Crystal	Space group	Theory	V/N [Å³ per atom]
Al7LiSr2	P-4m2, No. 115	MACE-MPA-0 (machine-learned potential)	22
In2NiCu2Ag3	R3m, No. 160	r2SCAN	16
ordered ScSb0.5As0.5	R-3m, No. 166	MACE-MPA-0 (machine-learned potential)	23
LiGe2As3	Imm2, No. 44	r2SCAN	23